Simulation summary

Crystal & System & Theory & Remark & Log10 of the equilibrium fractional coverage by the intact molecule, ignoring reactions (250 °C) \\
\hline
chlorinated monoclinic HfO2(-111), with 2.3 terminal Cl and 6.9 bridging Cl per nm² & tricarbonyl(2,3-dimethylbutadiene)ruthenium adsorbed, 1.31 nm² cell, gas at 10 Pa & transition-state theory on optB88-vdW//r²SCAN+rVV10 & not checked against measurements; includes the strain of a crowded layer & -7.8 \\